Cu₆TeS₂Se₃ (space group P3m1)
functional: MACE-MPA-0 (machine-learned potential)
remark: doubtful: the cell and its end members may not have kept one structure
Cu₂SSe–Cu₂TeSe mixing energy (P3m1 endmembers as reference): 13.49 meV/atom